Computed values

Task: estimate the optB88-vdW//rev-vdW-DF2 result for the reaction Pt(CH2CHCH2)2* → Pt(CH2CHCH2)* + CH2CHCH2* on Si-terminated PtSi(011) (axes b < a < c) precovered with 3.8 CH3 per nm² (1.58 nm² surface supercell) (remark: the same calculation in rev-vdW-DF2 missed its lab check on clean surfaces' barriers; the layer rearranges into a higher form than its reference, and a lower one may exist; only an estimate, as no saddle converged).
Answer: forward activation barrier from the adsorbed reactant 0.31 eV, transition-state level on the energy profile, with the gas-phase reactant as zero -2.04 eV and change in transition-state energy from the clean surface, with both energies relative to the gas 1.38 eV